We ran r²SCAN+rVV10 on C7 Na1 (Cmmm) and found that its total magnetic moment per atom is 0.00 Bohr magnetons per atom.
We ran r2SCAN meta-GGA on Co2SnSe4 (P-42m) and found that its formation enthalpy is -0.34 eV/atom.